crystal; case; theory; remark; areal binding energy per interlayer interface [meV Å⁻²]
6L MoSe2 (AbA/BcB/AbA/BcB/AbA/BcB); sites lettered from the bottom, anions in capitals; rev-vdW-DF2; "not checked against measurements; sensitive to the choice of valence shells"; 22.60
AbA BaB AcA CaC stacking configuration of 4-layer WS2; sites lettered from the bottom, anions in capitals; rev-vdW-DF2; "not checked against measurements; this method probably binds layers somewhat too strongly"; 22.73